Computed values

Crystal  Symmetry  Case  Method  Remark  CBM effective mass [mₑ]  expt.
SiPCl  P1  under uniaxial strain of +0.8% in the [001] direction  PBE+D3(BJ)  doubtful: it relaxed to a cell whose proportions differ from the given one's by over 8%  0.89  -
H12CuGeN2O6  P-1  with the lattice vectors of H12CuSnN2O6  r2SCAN+D3(BJ)  -  3.45  -
ScAlN2  R-3m  -  PBE  -  0.36  -
YBiIn2O6  P-3m1  +4.5% (0001) biaxial strain, out-of-plane dimension fixed  PBEsol  -  0.50  -
MoSeTe  R3m  -  rev-vdW-DF2  -  0.62  -
SnSiO4  Pmma  -  PBEsol  -  0.48  -
Cs2Tl2Br3Cl3  Fmm2  under uniaxial strain of -0.8% in the [010] direction  r2SCAN  -  0.27  -
Al2O3  R-3  -1.5% (0001) biaxial strain  mBJ  -  0.43  -
NaKMnF4  I4mm  -  PBEsol  -  0.55  -
Ga5P2As2Sb  Cm  +2% biaxial strain in the (001) plane, other dimensions held  PBEsol  doubtful: the gap is so narrow that the bands may be inverted  0.03  -
NaLaHf2O6  Amm2  -  LAK  -  0.98  -
GaAlSb2  P3m1  under uniaxial strain of +1.5% in the [11-20] direction  PBE+D3  -  0.04  -
Cs3Ca2Cl7  I4/mmm  -  LDA  -  0.40  -
cassiterite (SnO2)  -  -  PBE  -  0.16  electron mass 0.3 m_e (density-of-states)
Ba2ZrTiO6  P4/mmm  at 6 GPa  r2SCAN  doubtful  0.71  -
Bi5SbTe9  -  two-dimensional structure  LDA  -  0.09  -